Computed values

Compound & Case & Theory & Remark & Result \\
\hline
bare Ru(0001) & reaction Ru(tmm)(CO)3 → C7H5O3Ru* + H* (by C-H scission; Ru(tmm)(CO)3 = tricarbonyl(trimethylenemethane)ruthenium) at a full inhibitor layer of pentanenitrile (bound by BuCN → C5H8N* + ½ H2; 2.5 per nm²), 1.57 nm² cell & r2SCAN+rVV10 & - & length of the reacting C–H bond in the transition-state structure 1.62 Å; length of the reacting H–Ru bond in the transition-state structure 1.64 Å; length of the reacting C–Ru bond in the transition-state structure 3.02 Å \\
bare W(110) & reaction Hf(OiPr)4 → C12H27HfO4* + H* (by C-H scission; Hf(OiPr)4 = tetraisopropoxohafnium) at a full inhibitor layer of butanethiol (bound by BuSH → C4H9* + S* + ½ H2; 2.7 per nm²), less one molecule per cell,, 1.48 nm² cell & r2SCAN+rVV10 & an unconfirmed saddle; the inhibitors move aside, over an unknown barrier & length of the reacting C–H bond in the transition-state structure 1.44 Å; length of the reacting C–W bond in the transition-state structure 2.44 Å; length of the reacting H–W bond in the transition-state structure 1.83 Å \\